Calculated properties

When the (001) surface of CuCrO4 in Imma is calculated with r²SCAN+U, the surface formation energy is 0.18 J/m². When the W2HfCs2TeO12 (110) surface in C2/m is calculated with DFT-r2SCAN, the surface formation energy is 0.84 J/m².